monoclinic Co₈B₃C (space group C2/m, monoclinic) by r2SCAN (remark: doubtful: the cell and its end members may not have kept one structure) => formation energy referenced to the Pnnm phases of Co₂C and Co₂B 68.82 meV atom⁻¹